First-principles data

At the HSE12 level, a 2D sheet of GaTeSiAs (two layers, turned 180°, Te over As) shows a theoretical band gap of 1.67 eV.